Calculated properties

## In5P8S5 (space group C2)
a fit to the RPA's screening (on r2SCAN's bands) results
inverse range of the screening: 1.20 Å⁻¹

## BaAgP (space group P63/mmc)
a fit to the RPA's screening (on r2SCAN's bands) results
inverse range of the screening: 1.25 Å⁻¹

## open-framework silicon (Si24)
a fit to the RPA's screening (on r2SCAN's bands) results
inverse range of the screening: 1.18 Å⁻¹

## rhombohedral lanthanum aluminate
a fit to the RPA's screening (on r2SCAN's bands) results
inverse range of the screening: 1.50 Å⁻¹

## Cu2HgSiS4 (space group No. 31)
a fit to the RPA's screening (on r2SCAN's bands) results
inverse range of the screening: 1.29 Å⁻¹

## In4Se3 (space group Pnnm)
a fit to the RPA's screening (on r2SCAN's bands) results
inverse range of the screening: 1.16 Å⁻¹

## Zn2Ti3O8 (space group P63mc)
a fit to the RPA's screening (on r2SCAN's bands) results
inverse range of the screening: 1.42 Å⁻¹

## Rb3Bi7O9Te3 (space group No. 173)
a fit to the RPA's screening (on r2SCAN's bands) results
inverse range of the screening: 1.09 Å⁻¹

## BaCd4Al12Se9S12 (space group No. 35)
a fit to the RPA's screening (on r2SCAN's bands) results
inverse range of the screening: 1.20 Å⁻¹

## aluminum phosphide (space group No. 185)
a fit to the RPA's screening (on r2SCAN's bands) results
inverse range of the screening: 1.02 Å⁻¹

## LiAl2TaW2N6 (space group No. 20)
a fit to the RPA's screening (on r2SCAN's bands) results
inverse range of the screening: 1.50 Å⁻¹

## SrAl2ThO6 (space group No. 139)
a fit to the RPA's screening (on r2SCAN's bands) results
inverse range of the screening: 1.49 Å⁻¹

## germanium disulfide (space group No. 137)
a fit to the RPA's screening (on r2SCAN's bands) results
inverse range of the screening: 1.27 Å⁻¹

## Ag3SO4 (space group No. 225)
a fit to the RPA's screening (on r2SCAN's bands) results
inverse range of the screening: 1.42 Å⁻¹

## NaNdS2 (space group R-3m)
a fit to the RPA's screening (on r2SCAN's bands) results
inverse range of the screening: 1.21 Å⁻¹

## MgNb2O4 (space group No. 58)
a fit to the RPA's screening (on r2SCAN's bands) results
inverse range of the screening: 1.40 Å⁻¹